Simulation summary

Formula & Symmetry & System & Functional & Remark & Result & experiment \\
\hline
ordered Sn$_{0.75}$Ge$_{0.25}$Se$_{2}$ & #164 & freestanding sheet, 1-layer & r²SCAN+D3(BJ) & - & CBM depth below vacuum 5.52 eV & - \\
W & Im-3m & (111) surface, 22.8 Å film & GGA-PBEsol & - & surface energy γ 3.79 J m⁻² & W (Im-3m): mean surface energy 2.765 J/m² \\
BiZnCaF & #129 & neutral Ca on the Zn site (Ca$_{Zn}$), 32-atom host supercell & r²SCAN & - & calculated max. energy gap near E$_{F}$ 0.573 eV; calculated E$_{LUMO}$ − E$_{HOMO}$ 0.573 eV & - \\
ZrHf$_{2}$C$_{3}$ (010) & #71 & 4.6 Å thick film & PET-MAD-S 1.6 (machine-learned potential) & - & surface energy γ 1.87 J m⁻² & - \\
InAl3PAs3 & Cm & Mg substituting for In, 1 in 4 & PET-OMat-S (machine-learned potential) & - & substitutional energy -0.14 eV & - \\
CaSi$_{2}$ & #12 & Y on the Ca site (Y$_{Ca}$), on 1 of 12 sublattice sites & PET-OMat-S (machine-learned potential) & - & substitutional energy -0.31 eV & - \\
ordered Sc$_{0.4}$In$_{0.2}$Al$_{0.1}$Ga$_{0.3}$N & #8 & - & GGA-PBEsol & - & mean bond length at the Al site for 6-fold coordination 2.112 Å; mean bond length at the Ga site for 6-fold coordination 2.150 Å & - \\
Hf$_{3}$Si$_{3}$N$_{8}$ & #146 & neutral N-site vacancy (V$_{N}$) (next to 3 Si), 28-atom host supercell & GGA-PBE & - & average displacement of first-nearest-neighbor atoms away from the defect site 0.040 Å; maximum atomic displacement in the host lattice 0.169 Å & - \\
ordered CdSe$_{0.2}$Te$_{0.8}$ (010) & #160 & 6.9 Å thick film & GGA-PBEsol & - & valence band maximum below the vacuum level 5.36 eV & - \\
In2AlP2As & Cm & - & r²SCAN & - & volume 24.6 Å3/atom & - \\
NaS2 & I-42d & - & GGA-PBE & - & calculated VBM–CBM gap 1.95 eV & - \\
CrNbSeS3 & - & sheet & MACE-MPA-0 (machine-learned potential) & doubtful: the cell and its end members may not have kept one structure & alloy formation energy referenced to the corresponding CrNbSe$_{4}$ and CrNbS$_{4}$ sheets -19.62 meV atom⁻¹ & - \\